Computed values

| Crystal | Symmetry | System | Method | Calculated bandgap [eV] | measured |
|---|---|---|---|---|---|
| CaCu2P2 | No. 139 | - | PBE | 0.00 | - |
| hexagonal WC | - | at 4 GPa | PBE | 0.00 | WC (P-6m2) at ambient pressure: band gap 0 eV (a metal, no gap) |